First-principles data

bare (0001)-oriented ruthenium surface, surface Ru atom (bonded to 9 Ru, and to Hf of the adsorbate; level with the adsorbate-free surface's top heavy atom) beside intact adsorbed HfCl4, coverage 0.99 per nm² / r2SCAN on r2SCAN+rVV10 geometries / Q_Bader of Ru (ground state) -0.40 e / Bader charge of Ru with the core hole (hole charge included) -0.65 e
bare RuAl(110) surface, surface Ru atom (bonded to H, 6 Al and 4 Ru; 0.1 Å above the adsorbate-free surface's top heavy atom) beside reacted SiH(NMe2)3 (split into C6H18N3Si (on Ru) and H (on Ru)), coverage 1.00 per nm² / r2SCAN on r2SCAN+rVV10 geometries (remark: other products may be lower) / Q_Bader of Ru (ground state) -1.66 e / Bader charge of Ru with the core hole (hole charge included) -1.51 e